Calculated properties

A Zn vacancy in Mg2ZnP2 (space group No. 156) was studied in r2SCAN with HSE06 band edges (remark: further charges may be stable), where its 300 K emission peak width (FWHM) for capture of a CBM electron by the +4 charge state equals 0.33 eV.
Within r2SCAN+rVV10 with HSE06 band edges, an interstitial H atom in ScPSe3S (space group No. 2) (under the most favorable growth conditions for the defect) is found to have a defect formation energy E^f for a mid-gap Fermi level of 1.26 eV.